With DFT-r2SCAN, we obtain for Ti2Cu3Ga (P2/m) a volume of 13.9 Å³ per atom.

With PET-OMAD-S (machine-learned potential), we obtain for the (001) facet of ordered PbS0.25Se0.75 (P21/m) (film thickness 12.1 Å) a surface energy of 0.20 J/m².

With vdW-DF, we obtain for the (100) surface of PtNi6Zn2 (C2/m) (3.8 Å film) (remark: doubtful: it includes the strain energy of another functional's geometry) a surface energy of 1.98 J/m².

With DFT-r2SCAN, we obtain for the (100) surface of Mn3Co2 (C2/m) (8.2 Å film) (remark: doubtful: it includes the strain energy of another functional's geometry) a surface energy of 3.77 J/m².

Calculations on K4ThSe4 (P-1) with DFT-HSE06 yield a computed band gap of 2.71 eV.

With DFT-HSE06, we obtain for the (001) surface of Pt2NiCu3 (I41/amd) (11.0 Å film) a density of states within about 0.2 eV of the Fermi level of 0.491 states/eV per atom.

With DFT-r2SCAN, we obtain for a (110) film of Ti5In4 (~7 Å thick, outermost In replaced by Al) (remark: doubtful) a work function of 4.28 eV.

With DFT-HSE06, we obtain for a sheet of Sr2ZnO2I2 an electron affinity of 3.03 eV.